Calculated properties

PBEsol on r2SCAN+rVV10 geometries gives an isolated slab with 6 metal-atom layers built from bulk P21/c Hf0.5Zr0.5O2 in the (100) orientation (alternating Hf and Zr planes, 2 O adsorbed as peroxide on each surface per 27 Å² cell) (remark: not checked against measurements) a surface energy (mean of both faces, relative to the crystal and free O2 at 0 K) of 1.88 J/m², an energy relative to the bulk monoclinic (P21/c) phase and free O2 at 0 K of 537.9 meV per cation, an energy change from the bare film (per O added as a peroxide, taking up O2, negative if favorable) of 0.161 eV and a magnitude of the difference between its faces' vacuum levels of 0.01 eV. HSE06 on r2SCAN+rVV10 geometries predicts that wurtzite ZnO with Na on 25% of the cation sites and Ga on 25% of the cation sites (stress-free, one quasi-random Zn24Na12Ga12O48 cell, uniform polarization reversal through the layered hexagonal structure) (remark: not checked against measurements) has a switching barrier of 79.6 meV per formula unit. r2SCAN-D4//ωB97X-D3(BJ) gives the SnH(CF3) + H channel of gas-phase SnH2(CF3) dissociation (remark: not checked against measurements) a bond dissociation energy at 0 K of 2.01 eV. HSE06 ΔSCF on r2SCAN geometries predicts that an In atom (neighbours O at 2.06, 2.07, 2.17 and 2.29 Å; H at 1.77 Å; nearest metal Ga at 3.07 Å; 1.77 Å from the defect) at an O vacancy holding two H (charge 0; as two H on metals; the missing O was bonded to 3 In; nearest metals In at 2.1 Å, In at 2.1 Å, In at 2.1 Å, Ga at 3.2 Å and Zn at 3.7 Å) in amorphous In-Ga-Zn oxide (In:Ga:Zn = 1:2:1) (remark: not checked against measurements; a learned potential made the glass) has a core-level In 3d binding-energy shift (relative to its element's mean in the defect-free film) of 0.14 eV. RPBE//rev-vdW-DF2 gives SiH2CH2CHCH2* → SiHCH2CHCH2* + H* on Ni/Si-terminated NiSi(111) (remark: the barrier may be too low, as DFT didn't follow the whole path) an activation barrier from the adsorbed reactant of 0.47 eV. PBE0-D3(BJ)//ωB97X-D3(BJ) gives the gas-phase ion-pair formation e⁻ + TiCl3(NHMe) → TiCl2(NHMe)⁺ + Cl⁻ + e⁻ (remark: not checked against measurements) a thermochemical threshold energy at 0 K of 8.31 eV. B2GP-PLYP-D3(BJ)//ωB97X-D3(BJ) predicts that the gas-phase dissociative electron attachment e⁻ + MnO2F → MnOF⁻ + O (remark: not checked against measurements; a ground state's spin is unsure; spin-contaminated) has a thermochemical threshold energy at 0 K of 1.48 eV. ωB97M-V/SMD//B3LYP-D4 with no outer waters gives aqueous [CoF5(OH)]³⁻ (octahedral, quintet) (remark: a species may have a lower form) a lowest Wiberg bond order from Co to F of 0.23, a highest Wiberg bond order from Co to F of 0.30 and a Wiberg bond order from Co to hydroxide of 0.46.